First-principles data

a-InGaZnO4, O atom (bonded to 3 In and 1 Zn; 3.52 Å from the defect) at interstitial H (charge -1; as H on metal; nearest metals In at 1.8 Å, In at 2.0 Å, Ga at 3.0 Å, Ga at 3.0 Å and In at 3.1 Å)
functional: HSE06 on r2SCAN geometries
remark: such values missed their lab check; a learned potential made the glass; usually not the lowest form at this charge; includes a lasting rearrangement of the glass
oxygen-17 quadrupolar coupling C_Q: 1.65 MHz